DFT results

formula & space group & case & functional & density of electronic states g(E) within roughly 0.4 eV on either side of the Fermi level [states/eV per atom] \\
\hline
Ti8AlS9 & Cc & middle pair & GFN1-xTB (tight binding) & 2.382 \\